Simulation summary

Calculations on an isolated Au adatom on Al(111) with r2SCAN+rVV10 yield a distance to the closest Al atom at the transition state for the easiest surface hop of 2.43 Å, an adatom z coordinate at the saddle point of the easiest hop, with the clean surface's topmost atom at z = 0 of 1.74 Å and an adatom local spin magnetic moment, magnitude, by Hirshfeld analysis at the saddle of the minimum-barrier hop of 0.00 μB.